DFT results

GeO3Tl2 (space group Cmc21, orthorhombic)
functional: HSE06
calculated bandgap energy: 3.28 eV